| crystal | space group | case | functional | remark | result | experiment |
|---|---|---|---|---|---|---|
| cubic MgRhPdZn(110) surface | F-43m | 6.4 Å film | r2SCAN meta-GGA | - | nearest-neighbor distance averaged over all atoms 2.587 Å; height difference between the highest and lowest nuclei in the film 4.637 Å; minimum distance between any two atoms 2.534 Å | - |
| TaW6 | - | (10-10)-oriented film, about 10 Å thick ({541} on the underlying cubic axes), with Nb for the outermost W | DFT (PBEsol) | - | E_vac − E_F 4.3 eV | - |
| BaInP | - | (100)-oriented film, about 8 Å thick (on the ordered crystal's own axes), with Ca for the outermost Ba | DFT (PBEsol) | doubtful | E_vac − E_F 3.9 eV | - |
| rhombohedral Sc4RhInGa2(11-20) surface | R-3m | 11.8 Å film | optPBE-vdW | - | E_vac − E_F 4.0 eV | - |
| MgYAlGe2 | P3m1 | (11-20) surface, 6.4 Å film | HSE06 hybrid DFT | doubtful: it includes the strain energy of another functional's geometry | surface energy 1.1 J/m2 | - |
| rhombohedral Sc5Hf3N8 | R-3m | O_N center (next to 3 Hf and 3 Sc), 1 in 16 | r2SCAN meta-GGA | - | lattice parameter a 6.371 Å; c-axis lattice parameter 15.59 Å; mean dopant-site bond length (CN = 6) 2.290 Å; change in average atomic volume -0.094 % | - |
| tetragonal Sc5Ag4In(110) surface | P4/mmm | 7.2 Å film | HSEsol | - | calculated VBM–CBM gap 0.0 eV | - |
| rhombohedral Ta2Mn3Ge | R-3m | neutral V_Mn center, 24-atom cell, from the pure elements | r2SCAN+rVV10 | - | formation energy E_f 2.5 eV | - |
| tetragonal Pt4Ni4Ga(100) surface | I4/mmm | 7.8 Å film | HSE06 hybrid DFT | doubtful: the cells may be in different spin or electronic states, so their differences needn't come from the stated change | N(E) within ~0.2 eV of E_F 0.310 states/eV per atom; spin polarization around the Fermi energy -4.05 %; largest atomic spin magnetic moment 1.240 μB | - |
| orthorhombic Sr2GeO4 | Fddd | In_Ge center, 1 in 4 | DFT-LDA | - | calculated largest energy gap near the Fermi level 3.017 eV; calculated E_LUMO − E_HOMO 0.000 eV | - |
| trigonal Ru5Rh3Co4 | P3m1 | Ni_Co center (next to 6 Co, 3 Rh and 3 Ru), 25% Ni | DFT (PBEsol) | - | N(E) within ~0.4 eV of E_F 1.115 states/eV per atom; spin polarization around the Fermi energy -7.59 %; total spin moment m_s of the cell 4.467 μB; largest atomic spin magnetic moment 1.711 μB | - |
| Fe3Si | P63/mmc | - | HSE06 hybrid DFT | - | magnetic moment per atom 1.9 μB/atom | Fe3Si (D0_3 (AlFe3 type), Fm-3m): saturation moment per atom = 1.21 μB (6.5 K) |
| L12 TaRh3 | Pm-3m | - | WC | - | N(E) within ~0.4 eV of E_F 0.633 states/eV per atom | - |
| Cd7HgS6Te2 | P3m1 | Cl substituting for S (site 1 of 6), 1 in 18 | DFT (PBEsol) | - | substitution energy E_sub 0.4 eV | - |
| TaVO5 | Pnma | Ge substituting for O (site 3 of 4), 1 in 20 | DD-RSH-CAM | doubtful: differences from other cells or methods may come from unequal k-meshes, smearings or other settings | largest atomic spin magnetic moment 1.607 μB | - |
| orthorhombic WSi2C3(100) surface | Imm2 | 6.1 Å film | HSE06 hybrid DFT | - | N(E) within ~0.2 eV of E_F 0.271 states/eV per atom | - |